Calculated properties

DFT (r2SCAN) predicts that Cs2FBr (space group Fm-3m) (remark: doubtful: the cell is unstable against strain in DFT) has a single-crystal elastic constant C11 of 37.58 GPa, a single-crystal elastic constant C12 of 8.53 GPa and a single-crystal elastic constant C44 of -10.62 GPa. PET-OMat-S (machine-learned potential) gives MgFeO2 (space group R-3m) a single-crystal elastic constant C11 of 238.0 GPa, a single-crystal elastic constant C12 of 106.2 GPa, a single-crystal elastic constant C13 of 87.90 GPa, a single-crystal elastic constant C33 of 277.5 GPa and a single-crystal elastic constant C44 of -34.99 GPa. DFT (PBE) predicts that SnCdSTe (space group R3m) has a single-crystal elastic constant C11 of 64.60 GPa, a single-crystal elastic constant C12 of 30.21 GPa, a single-crystal elastic constant C13 of 11.08 GPa, a single-crystal elastic constant C33 of 15.08 GPa and a single-crystal elastic constant C44 of 0.57 GPa. DFT (PBE) gives HfSnO4 (space group P-4m2) (lattice parameters set to HfTiO4 values) a single-crystal elastic constant C11 of 402.9 GPa, a single-crystal elastic constant C12 of 300.2 GPa, a single-crystal elastic constant C13 of 124.5 GPa, a single-crystal elastic constant C33 of 345.3 GPa and a single-crystal elastic constant C44 of -72.08 GPa. DFT (PBE) gives LaScO3 (space group P-3m1) (remark: doubtful: the cell is unstable against strain in DFT) a single-crystal elastic constant C11 of 153.6 GPa, a single-crystal elastic constant C12 of 178.7 GPa, a single-crystal elastic constant C13 of 89.18 GPa, a single-crystal elastic constant C33 of 149.8 GPa and a single-crystal elastic constant C44 of 53.97 GPa. rVV10 predicts that MgSnO2 (space group P4mm) has a single-crystal elastic constant C11 of 98.21 GPa, a single-crystal elastic constant C12 of 75.25 GPa, a single-crystal elastic constant C13 of 8.00 GPa, a single-crystal elastic constant C33 of 17.60 GPa and a single-crystal elastic constant C44 of -4.87 GPa. SevenNet-0 (machine-learned potential) predicts that ZnPtSe2 (space group P-3m1) has a single-crystal elastic constant C11 of 111.1 GPa, a single-crystal elastic constant C12 of 105.4 GPa, a single-crystal elastic constant C13 of 69.18 GPa, a single-crystal elastic constant C33 of 133.5 GPa, a single-crystal elastic constant C44 of 2.51 GPa and a frequency of the highest optical mode at Γ in the computed cell of 198.7 cm^-1. MACE-MPA-0+D3(BJ) (machine-learned potential) gives MgTiO3 (space group P4mm) (remark: doubtful: the cell is unstable against strain in DFT) a single-crystal elastic constant C11 of 172.3 GPa, a single-crystal elastic constant C12 of 40.15 GPa, a single-crystal elastic constant C13 of 42.42 GPa, a single-crystal elastic constant C33 of 96.86 GPa and a single-crystal elastic constant C44 of -85.07 GPa.